Computed values

Formula; Symmetry; Case; Method; Remark; Result
amorphous In-Ga-Zn oxide (In:Ga:Zn = 1:4:1); -; "O atom (bonded to 1 In and 3 Zn; 3.38 Å from the defect) at interstitial H (charge -1; as a hydroxyl; nearest metals Ga at 2.5 Å, Zn at 2.5 Å, Ga at 2.5 Å, Ga at 2.5 Å and Ga at 2.7 Å)"; HSE06 on r2SCAN geometries; "such values missed their lab check; a learned potential made the glass; metals trap two of the electrons, and in HSE06 such forms are almost never as stable as charge +1; includes a lasting rearrangement of the glass"; ¹⁷O quadrupolar coupling constant C_Q 2.11 MHz
CaTiO3 perovskite with 1 Zn on Ti sites and 1 oxygen vacancy per 8 f.u.; -; minimum-energy configuration among those sampled, fully optimized, P1 symmetry, a ≤ b ≤ c in pseudocubic notation, monodomain, clamped-cell response at 0 K; LDA; "the same calculation in r2SCAN+rVV10 missed its lab check; the cell is polar, so this may be a frozen ferroelectric's response; r2SCAN+rVV10 overestimates undoped CaTiO3's permittivity"; "large-signal permittivity along c over ±1 MV/cm 93.1; field-induced polarisation along c at 1 MV/cm, stiffer sense 7.49 μC cm⁻²; U_stored (1 MV/cm, E ∥ c, stiffer polarity) 3.38 J/cm³; field-induced polarization at 1 MV/cm along c (softer field polarity) 8.82 μC cm⁻²; stored energy density W at E = 1 MV/cm (E ∥ c, softer sense) 3.92 J/cm³"
polar orthorhombic (Pca21) Hf0.5Zr0.5O2 with Lu on 6.25% of the cation sites and compensating vacancies on 1.56% of the O sites; -; (111) film, in-plane biaxial strain -2%, a single quasi-random Hf15Zr15Lu2O63 configuration, best (lowest) unconstrained path found for reversing P in 32 f.u.; r²SCAN; not checked against measurements; transition-state energy for polarization switching, relative to the initial polar state 33.9 meV per formula unit
gas-phase dissociative electron attachment e⁻ + TaF4(NHMe) → TaF4 + NHMe⁻; -; -; CCSD(T)//ωB97X-D3(BJ); not checked against measurements; thermochemical threshold at 0 K 3.63 eV
Pb/Cu(111) (single adatom); -; -; transition-state theory on r2SCAN+rVV10; "this method missed its lab check on barriers; only a scale, as the barrier is under 3 kT"; "hopping rate per path in the easiest direction at 25 °C 1.5e+11 s⁻¹; hopping rate per path in the easiest direction at 100 °C 2.1e+11 s⁻¹; hopping rate per path in the easiest direction at 250 °C 3e+11 s⁻¹; hopping rate per path in the easiest direction at 400 °C 3.7e+11 s⁻¹"
β-gallia; C2/m, no. 12; calcium-vacancy pair (Ca(Ga)–V(O)), charge +3, spin 1, on the Ga site with 4 O at a mean 1.84 Å and the O site with 3 Ga at a mean 1.91 Å, about C1 symmetry, nucleus: Ga with 4 O at 1.83 to 1.85 Å, 3.32 Å from the atom with the most spin; r2SCAN on HSE06 geometries; "the isotropic part lacks core polarization; in a test radical the isotropic part was over 25% off the all-electron value"; "isotropic hyperfine parameter a(⁶⁹Ga) -21.6 MHz; axial hyperfine coupling constant b of ⁶⁹Ga (with A∥ = a + 2b) 0.53 MHz"
gas-phase protonolysis of MeCpPtMe3 by HI, giving Pt(CH3)3I and MeCpH; -; MeCpH: 1-methylcyclopentadiene; ωB97M-V//ωB97X-D3(BJ); this method missed its lab check on transition metals' reaction enthalpies; "reaction Gibbs free energy (T = 100 °C, p = 1 bar) 2.1 kJ/mol; reaction Gibbs free energy (T = 200 °C, p = 1 bar) -2.7 kJ/mol; reaction Gibbs free energy (T = 300 °C, p = 1 bar) -7.3 kJ/mol; reaction Gibbs free energy (T = 400 °C, p = 1 bar) -11.7 kJ/mol"
amorphous SiO2 on monolayer MoS2; -; "O atom (bonded to 3 Si at 1.76 to 1.78 Å; 5.0 Å from the defect's centre; 5.9 Å into the amorphous SiO2 from the interface) at an O vacancy (charge +2; 2.7 Å into the amorphous SiO2 from the interface) in a stack"; r2SCAN ΔSCF on HSE06+D3(BJ) geometries; "atoms' shifts narrowly missed their lab check; one small model of the interface; atoms move off their sites; not converged with the cell's size"; EB − ⟨EB⟩ for O 1s (average taken inside the amorphous SiO2 without the defect) 3.24 eV